First-principles data

According to r2SCAN+rVV10, WCl6 on an otherwise clean W(110) surface (coverage 0.88 per nm², reacted: split into WCl4 (on W) and 2 × Cl (on W), 2 W-Cl bonds opened) has a min d(W–W) (adsorbate–substrate) of 2.57 Å and a shortest bond from adsorbate Cl to surface W of 2.49 Å.